First-principles data

rock-salt TaN(001) barrier layer of 4 atomic planes between fcc Rh(111) leads, listed from the bottom up, matched at 15:10:15 surface cells, strained by up to 2.2%, each crystal's close-packed rows turned from the last one's by 4° then 4°, the two leads twinned by r2SCAN (remark: an idealized interface) -> Bader charge transfer per unit area, bottom Rh (positive when this Rh donates electrons) -5.1 e/nm², total Bader net charge of the TaN divided by cross-sectional area 10.1 e/nm², areal Bader charge density of the top Rh -5.1 e/nm²